GGA-PBE predicts that ordered AlAs₀.₂₅Sb₀.₇₅ in P4̄3m has a volume of 28.6 Å³/atom. GGA-PBEsol gives ordered Sc₀.₂₅In₀.₇₅N in P3m1 (ε_biax = +1.6% in the (0001) plane) a volume of 15.3 Å³/atom. GFN1-xTB (tight binding) gives Ga5InAs6 in P3m1 a volume of 24.2 Å³/atom. PET-OMAD-S (machine-learned potential) predicts that CdZn7Te8 in R3m has a volume of 28.7 Å³/atom. GFN1-xTB (tight binding) gives GaAlP2 in P3m1 (-1% uniaxial strain along [11-20]) a volume of 21.8 Å³/atom. PET-OMAD-S (machine-learned potential) predicts that SnSi₃C₂Ge₂ in Amm2 has a volume of 16.4 Å³/atom. GGA-PBE gives Ga3AlP3As in Cm (+1.6% biaxial strain in the (001) plane) a volume of 21.9 Å³/atom. GGA-PBE predicts that Ge5C3 in P3m1 has a volume of 14.8 Å³/atom. PET-OMat-S (machine-learned potential) gives PtNiSi₂ in Pmn2₁ (uniaxial strain ε = +1.2% along [100]) a volume of 13.9 Å³/atom. SevenNet-0 (machine-learned potential) predicts that Co₃PtNi₄Si₄ in Pm has a volume of 11.4 Å³/atom. GGA-PBEsol gives LiFeS₂ in C2/m a volume of 13.8 Å³/atom. GGA-PBEsol gives Ruddlesden–Popper Sr₃Ir₂O₇ in Ccce (uniaxial strain ε = +2% along [100]) a volume of 13.1 Å³/atom.